Computed values

## Heusler Co2HfAl
r²SCAN results
number of electrons in occupied 3d states per Co atom: 7.9
band center ε_3d − EF of occupied Co states: -2.27 eV
number of electrons in occupied 5d states per Hf atom: 3.3
band center ε_5d − EF of occupied Hf states: -2.90 eV
number of electrons in occupied 3p states per Al atom: 2.5
band center ε_3p − EF of occupied Al states: -3.42 eV

## trigonal Ba3Te2S (P-3m1)
r2SCAN+rVV10 results
number of electrons in occupied 3p states per S atom: 5.5
occupied S 3p band centre relative to the VBM: -1.50 eV

## V6Mo (C2/m)
r²SCAN results
number of electrons in occupied 3d states per V atom: 4.0
band center ε_3d − EF of occupied V states: -1.45 eV
number of electrons in occupied 4d states per Mo atom: 5.5
band center ε_4d − EF of occupied Mo states: -2.23 eV

## cubic MnNiRuGe (F-43m)
r²SCAN results
number of electrons in occupied 3d states per Mn atom: 5.6
band center ε_3d − EF of occupied Mn states: -3.06 eV
number of electrons in occupied 3d states per Ni atom: 8.8
band center ε_3d − EF of occupied Ni states: -2.91 eV
number of electrons in occupied 4d states per Ru atom: 7.6
band center ε_4d − EF of occupied Ru states: -2.99 eV